orthorhombic Zr₂Ti₂SiGe (Imma, No. 74) / r2SCAN / mean distance from Ge to its 9 nearest neighbours: 2.760 Å
Hf2SiGe (Pmn21) / r2SCAN / mean distance from Ge to its 9 nearest neighbours: 2.726 Å
orthorhombic Sc₂Ti₂SiGe (Imma, No. 74) / r2SCAN / mean distance from Ge to its 9 nearest neighbours: 2.781 Å
orthorhombic Zr₂V₂SnGe (Imma, No. 74) / PBEsol / mean distance from Ge to its 9 nearest neighbours: 2.721 Å
Hf4Ta2Nb2Si3Ge (C2) / r2SCAN / mean distance from Ge to its 9 nearest neighbours: 2.772 Å / mean distance from Si to its 9 nearest neighbours: 2.757 Å
Hf4Ta2Nb2SiGe3 (C2) / r2SCAN / mean distance from Ge to its 9 nearest neighbours: 2.779 Å / mean distance from Si to its 9 nearest neighbours: 2.763 Å
Zr2SiGe (Pmn21) / r2SCAN / mean distance from Ge to its 9 nearest neighbours: 2.759 Å